SevenNet-0 (machine-learned potential) run on InO4W (space group #14) finished: average volume per atom = 13 Å3/atom
evGW0@r²SCAN run on CdMg2O4Zn (space group #115), at 8 GPa finished: calculated band-gap energy = 3.6 eV